Simulation summary

## gaseous RhH(CO)3, name: tricarbonylhydridorhodium
ωB97X-D3(BJ) results
widest angle at rhodium between Rh–C and Rh–H bonds: 180 deg

## gaseous RhH(CO)4⁺, doublet, cation of: tetracarbonylhydridorhodium
ωB97X-D3(BJ) results
widest angle at rhodium between Rh–C and Rh–H bonds: 175 deg